Simulation summary

Compound, Case, Method, Remark, ¹⁷O quadrupolar coupling constant C_Q [MHz], Quadrupole asymmetry parameter η
low-density a-InGaZnO4 (ρ = 5.24 g/cm³), "O atom (bonded to 3 In and 1 Ga; to 2 In and 1 Ga without the defect; 2.65 Å from the defect) at interstitial H (charge -1; as H on metal; nearest metals Ga at 1.6 Å, In at 2.7 Å, Ga at 2.7 Å, Ga at 2.9 Å and Zn at 2.9 Å)", r2SCAN, such values missed their lab check; a learned potential made the glass; usually not the lowest form at this charge, 2.72, 0.88